According to HSE06 hybrid DFT, the (010) surface of ZrTaC2 [Pmmn] (9.1 Å film) has a calculated band-gap energy of 0.00 eV. According to r2SCAN+D3(BJ), Ba3SrCa2Pd3Ag3 [C2] has a calculated band-gap energy of 0.00 eV. At the HSE06 hybrid DFT level, a (110) surface slab of MoPtPd (thickness t ≈ 11 Å (ordered-cell indices)) shows a calculated band-gap energy of 0.00 eV. At the DFT-LDA level, CuInSn [#216] shows a calculated band-gap energy of 0.00 eV. At the HSE06 hybrid DFT level, a (110) slab of WPt3Cu2 [#123] (7.8 Å slab) shows a calculated band-gap energy of 0.00 eV. At the HISS level, the (11-20) surface of LiBaP [P-6m2] (13.1 Å film) shows a calculated band-gap energy of 1.34 eV. According to HSE06 hybrid DFT, a (100) slab of CsAgCdTe2 [#119] (6.8 Å slab) has a calculated band-gap energy of 0.96 eV. According to DFT (PBEsol), a (100) slab of La5CoAu2 [#55] (9.0 Å slab) has a calculated band-gap energy of 0.00 eV.